First-principles data

Crystal, Case, Functional, Remark, Result
bare TiN(100), "surface Ti atom (bonded to 5 N, and to C of the adsorbate; 0.1 Å above the adsorbate-free surface's top heavy atom; one of 2 alike) beside the adsorbed product of the step InMe2* → InMe* + Me* (earlier: InMe3 dissociates at its bond to Me), coverage 0.86 per nm²", PBEsol ΔSCF on r2SCAN+rVV10 geometries, "its lab check passed, but had no case like this; the program warned about the relaxation's electronic state; its calibration, in a metal, may not carry over; the product may have lower forms", Ti 2p3/2 core-level binding energy relative to EF (calibrated against one experimental peak) 455.05 eV
bare Ti(0001) surface, "surface Ti atom (bonded to H and 9 Ti, and to C of the adsorbate; 0.1 Å above the adsorbate-free surface's top heavy atom) beside reacted SiMe3(NMe2) (split into C5H14NSi (on Ti) and H (on Ti)), coverage 0.84 per nm²", r2SCAN ΔSCF on r2SCAN+rVV10 geometries, "its lab check passed, but had no case like this; other products may be lower", Ti 2p3/2 core-level binding energy relative to EF (calibrated against one experimental peak) 453.77 eV; Ti 2p3/2 CLS relative to the substrate component 0.04 eV; initial-state contribution to the substrate-referenced titanium 2p3/2 binding-energy shift 0.18 eV; Ti 2p3/2 final-state shift vs. the substrate line -0.14 eV
bare (110)-oriented surface of rutile-structured TiO2, "surface Ti atom (bonded to 5 O, and to O of the adsorbate; 1.0 Å below the adsorbate-free surface's top heavy atom) beside the adsorbed product of the step MeOH → OMe* + H* (MeOH dissociates at a bond to H), coverage 0.87 per nm²", PBEsol ΔSCF on r2SCAN+rVV10 geometries, "its calibration, in a metal, may not carry over; the product may have lower forms; less sure, as electrons probably drifted into a level that the hole pulls down; less sure for a transition metal in a compound", "Ti 2p3/2 core ionization energy (relative to the vacuum level of the surface with no adsorbate, calibrated using one experimental peak) 463.39 eV"
pristine (001) facet of C54-type TiSi2, "surface Ti atom (bonded to H and 8 Si; level with the adsorbate-free surface's top heavy atom) beside intact adsorbed SiH(NMe2)3, coverage 0.64 per nm²", PBEsol ΔSCF on r2SCAN+rVV10 geometries, "its lab check passed, but had no case like this; the thin slab distorts; the surface is metastable, as it has a lower form; its calibration, in a metal, may not carry over", Ti 2p3/2 core-level binding energy relative to EF (calibrated against one experimental peak) 453.79 eV